Within DFT (r2SCAN), Ba$_{2}$GePtRh in P4/nmm, tetragonal is found to have a Bader volume averaged over Ba sites of 29.3 Å³, a Bader volume averaged over Rh sites of 20.3 Å³, a Bader volume averaged over Pt sites of 39.2 Å³ and a Bader volume averaged over Ge sites of 26.2 Å³.